{"compound": "F-terminated bixbyite In2O3(111) (3.4 F nm⁻²)", "system": "reaction In* + 3 F* + 2 HCOOH(g) → In vacancy + InF(HCOO)2(g) + 2 HF(g) at a top In atom (originally bonded to 3 O and 3 F), 1.78 nm² supercell", "method": "HSE06-D3(BJ)//r2SCAN+rVV10", "remark": "r2SCAN+rVV10 missed its lab check on which materials etch", "overall energy of reaction per atom etched [eV]": 5.13}
{"compound": "zinc-blende ZnS(110), with one H2S for each top Zn, a third of them split into SH and H", "system": "surface Zn atom (bonded to 4 S; 2.0 Å below the surface's top heavy atom; one of 6 alike)", "method": "HSE06 ΔSCF on r2SCAN+rVV10 geometries", "remark": "its lab check passed, but had no case like this; the surface is metastable, as it has a lower form", "Zn 2p3/2 CLS relative to the substrate component [eV]": 0.06}
{"compound": "reaction Si2* → 2 Si* on Ni-terminated δ-Ni2Si(100) (axes b < a < c)", "method": "harmonic transition-state theory on RPBE//rev-vdW-DF2", "remark": "the surface itself rearranges; the saddle has no imaginary mode on a rigid slab", "log10 of the reverse rate constant in s⁻¹ at 300 °C, per site at unit coverages": 8.5}
{"compound": "AlN(10-10) surface with each top-layer Al capped by one NH2 and each top-layer N by one H", "system": "band of the scissor of NH2 bonded to Al and Hf (one mode per cell) at the reacting site after the step N-H* + Hf(NEtMe)4 → N-Hf(NEtMe)3* + HNEtMe, 0.9 nm² surface cell", "method": "rev-vdW-DF2", "remark": "not checked against measurements; the product may have lower forms", "IR intensity per cell with the field normal to the surface [km/mol]": 0.2}
{"compound": "amorphous Ta2O5 surface bearing 4.7 OH groups per nm²", "system": "reaction O-[C5H13O2Si]* + MoO2Cl2 → O-MoO2Cl* + [C5H13O2Si]Cl at a full inhibitor layer of trimethoxy(propyl)silane (bound by Si(nPr)(OMe)3 + H* → SiC5H13O2* + CH4O; 1.6 per nm²), less one molecule per cell,, cell footprint 1.27 nm², gas pressure set to 10 Pa", "method": "transition-state theory on ωB97M-V//r2SCAN+rVV10", "remark": "not checked against measurements; an unconfirmed saddle; one patch of a glass that a learned potential made; the slab has a lower form; with estimated vibrations", "log k (base 10, k in s⁻¹) for the surface reaction from the adsorbed state at 400 °C": -1.6}
{"compound": "C-type Y2O3", "system": "defect pair of an Y monovacancy and a F substitutional on O (V_Y–F_O), defect charge -2, at the Y position coordinated by 6 oxygen atoms at 2.28 Å", "method": "r²SCAN", "average Bader charge of 2 O atoms 3.4 Å from the defect center [e]": -1.47, "Bader charge on a single Y atom at 3.6 Å from the defect centre [e]": 2.19, "average Bader charge of 2 O atoms 3.7 Å from the defect center [e]": -1.47, "Bader charge on a single Y atom at 3.8 Å from the defect centre [e]": 2.19, "Bader charge on a single O atom at 3.9 Å from the defect centre [e]": -1.42, "average Bader charge of 2 Y atoms 4.5 Å from the defect center [e]": 2.19}
{"compound": "indium gallium oxide (amorphous, 1 In per 1 Ga)", "system": "Ga atom (bonded to 4 O; 2.60 Å from the defect) at an O vacancy (charge +2; the missing O was bonded to 2 In and 1 Ga; nearest metals In at 2.1 Å, In at 2.4 Å, Ga at 2.6 Å, Ga at 3.6 Å and In at 3.7 Å)", "method": "LAK on r2SCAN geometries", "remark": "such values missed their lab check; a learned potential made the glass; includes a lasting rearrangement of the glass", "nuclear quadrupole coupling constant C_Q of ⁷¹Ga [MHz]": 21.1}
{"compound": "amorphous Al2O3 surface bearing 7.2 OH groups per nm²", "system": "reaction [C2H2N3]H* + MoCl5 → [C2H2N3]MoCl4* + HCl at a full inhibitor layer of 1,2,4-triazole (bound by triazole + OH* → C2H2N3* + H2O; 2.7 per nm²), surface cell area 1.11 nm²", "method": "r2SCAN+rVV10", "remark": "one patch of a glass that a learned potential made; the slab has a lower form", "r‡(H–Cl) for the reacting atoms [Å]": 1.51, "r‡(Mo–N) for the reacting atoms [Å]": 2.34, "r‡(N–H) for the reacting atoms [Å]": 1.41, "r‡(Mo–Cl) for the reacting atoms [Å]": 2.59}